Simulation summary

Q: What does r2SCAN give for an O atom (bonded to 2 In and 1 Zn; 3.53 Å from the defect) at an O vacancy (charge +2; the missing O was bonded to 2 In, 1 Ga and 1 Zn; nearest metals Ga at 2.1 Å, In at 2.4 Å, Zn at 2.6 Å, In at 2.8 Å and Zn at 3.2 Å) in a-InGaZnO4 (remark: such values missed their lab check; a learned potential made the glass; includes a lasting rearrangement of the glass)?
A: The ¹⁷O quadrupole coupling constant (C_Q) is 5.03 MHz and the electric-field-gradient (EFG) asymmetry η is 0.28.